Computed values

## KNa3Ba2Sn2O8 (P1)
LAK results
remark: doubtful: it includes the strain energy of another functional's geometry
enthalpy of mixing ΔH_mix from the C2/m end members K2BaSnO4 and Na2BaSnO4: 14.24 meV per atom